DFT results

Crystal & Space group & System & Theory & Result \\
\hline
AuPb & P2$_{1}$/m & in the unit cell of AuSn & DFT (PBEsol) & electronic density of states near the Fermi level (within about 0.2 eV) 0.367 states/eV per atom; average v$_{F}$ 9.635 10⁵ m/s \\
HfPtSe2Te2 & P-3m1 & - & r²SCAN+rVV10 & electronic density of states near the Fermi level (within about 0.2 eV) 0.169 states/eV per atom \\
ScPt$_{2}$Ga & P4/mmm & - & PBEsol+SOC & electronic density of states near the Fermi level (within about 0.2 eV) 0.373 states/eV per atom \\
TaWS$_{2}$Se$_{2}$ & - & freestanding sheet & DFT-LDA & electronic density of states near the Fermi level (within about 0.2 eV) 0.514 states/eV per atom \\
Zr$_{2}$TiWN$_{4}$ & C2/m & biaxial ε$_{∥}$ = -1.5%, (100) plane & DFT (PBEsol) & electronic density of states near the Fermi level (within about 0.2 eV) 0.350 states/eV per atom; elastic strain energy 6.789 meV/atom; average in-plane stress (tensile positive) -6.739 GPa \\
TiCo$_{4}$Ge$_{3}$ & I4/mmm & - & rMS-RPBEl & electronic density of states near the Fermi level (within about 0.2 eV) 0.270 states/eV per atom; degree of spin polarisation around E$_{F}$ 73.94 %; maximum site-projected spin moment 0.993 Bohr magnetons \\
Mg$_{2}$NiCu & Fm$\bar{3}$m & - & AM05 & electronic density of states near the Fermi level (within about 0.2 eV) 0.424 states/eV per atom; average v$_{F}$ 7.773 10⁵ m/s \\
CaZn$_{3}$In & I4mm & +2% (100) biaxial strain, out-of-plane dimension fixed & DFT (r2SCAN) & electronic density of states near the Fermi level (within about 0.2 eV) 0.409 states/eV per atom; elastic strain energy 5.881 meV/atom; average in-plane stress (tensile positive) 2.360 GPa \\
Cd$_{4}$SnS$_{5}$ & R$\bar{3}$m & - & vdW-DF-C09 & electronic density of states near the Fermi level (within about 0.2 eV) 0.092 states/eV per atom \\
TiZrCr & Imma & - & DFT (PBEsol) & electronic density of states near the Fermi level (within about 0.2 eV) 1.407 states/eV per atom \\
SrMnGa & P4/nmm & - & HISS & electronic density of states near the Fermi level (within about 0.2 eV) 0.257 states/eV per atom; degree of spin polarisation around E$_{F}$ 99.75 %; maximum site-projected spin moment 4.247 Bohr magnetons \\
AgSnSb & P3m1 & biaxial ε$_{∥}$ = +0.5%, (0001) plane & DFT (r2SCAN) & electronic density of states near the Fermi level (within about 0.2 eV) 0.428 states/eV per atom; average v$_{F}$ 8.479 10⁵ m/s; elastic strain energy 0.057 meV/atom; average in-plane stress (tensile positive) 0.116 GPa \\
Mn$_{8}$Ge & I4/mmm & - & DFT-LDA & electronic density of states near the Fermi level (within about 0.2 eV) 1.228 states/eV per atom \\
Nb$_{2}$Cr$_{3}$Ru & R$\bar{3}$m & - & SCAN & electronic density of states near the Fermi level (within about 0.2 eV) 1.404 states/eV per atom \\
NbGe2 & I4/mmm & +1.5% biaxial strain in the (001) plane, other dimensions held & HISS & electronic density of states near the Fermi level (within about 0.2 eV) 0.245 states/eV per atom; average v$_{F}$ 8.913 10⁵ m/s; elastic strain energy 9.005 meV/atom; average in-plane stress (tensile positive) 5.906 GPa \\
HfNbPtS$_{6}$ & P3m1 & +1% strain applied along the [11$\bar{2}$0] axis & rev-vdW-DF2 & electronic density of states near the Fermi level (within about 0.2 eV) 0.292 states/eV per atom; elastic strain energy 0.821 meV/atom; σ$_{uniaxial}$ (tensile > 0) 1.389 GPa \\
Y$_{2}$As & P4/nmm & - & rMS-RPBEl & electronic density of states near the Fermi level (within about 0.2 eV) 0.694 states/eV per atom \\
Pd$_{7}$Al & I4/mmm & biaxial ε$_{∥}$ = +1.6%, (001) plane & DFT (r2SCAN) & electronic density of states near the Fermi level (within about 0.2 eV) 1.078 states/eV per atom; average in-plane stress (tensile positive) 1.797 GPa \\
Ca3HgO & Pm-3m & - & hybrid DFT (HSE06) & electronic density of states near the Fermi level (within about 0.2 eV) 0.423 states/eV per atom \\
Cd$_{2}$WVN$_{4}$ & P$\bar{6}$m2 & in the unit cell of Cd$_{2}$WMoN$_{4}$ & DFT (PBEsol) & electronic density of states near the Fermi level (within about 0.2 eV) 0.323 states/eV per atom; degree of spin polarisation around E$_{F}$ -54.28 %; maximum site-projected spin moment 0.493 Bohr magnetons \\
NbIr$_{2}$Ru & Cmcm & in the unit cell of NbIr$_{2}$Co & DFT (r2SCAN) & electronic density of states near the Fermi level (within about 0.2 eV) 0.584 states/eV per atom \\
tetragonal yttrium dicarbide & I4/mmm & -1% strain applied along the [110] axis & PBEsol+SOC & electronic density of states near the Fermi level (within about 0.2 eV) 0.248 states/eV per atom; average v$_{F}$ 9.492 10⁵ m/s; elastic strain energy 0.972 meV/atom; σ$_{uniaxial}$ (tensile > 0) -2.338 GPa \\
Pt$_{7}$Ni & Fm$\bar{3}$m & - & PBEsol+SOC & electronic density of states near the Fermi level (within about 0.2 eV) 1.576 states/eV per atom; maximum site-projected spin moment 0.748 Bohr magnetons; magnitude of the largest atomic orbital magnetic moment 0.053 Bohr magnetons \\
Hf$_{3}$Ti$_{3}$CoSeS & P$\bar{6}$ & biaxial ε$_{∥}$ = -1.6%, (0001) plane & HISS+SOC & electronic density of states near the Fermi level (within about 0.2 eV) 0.401 states/eV per atom \\